With PBEsol, we obtain for K on the Ca site in CaScAuSe3 (space group P2_1/m, #11) (1 of 4 replaced) an energy of substitution of 2.1 eV.
Calculations on Hg on the Al site in Zr6RhAl2 (space group P-62m, #189) (1 of 6 replaced) with PBEsol (remark: doubtful) yield an energy of substitution of 0.5 eV.
With PBEsol, we obtain for Cr substituting for Fe in ScFeGe (space group P4/nmm) (1 in 8) an energy of substitution of 0.5 eV.
With r2SCAN, we obtain for In on the Sr site in rock-salt strontium monoxide (space group Fm-3m, #225) (1 of 16 replaced) an energy of substitution of 4.3 eV.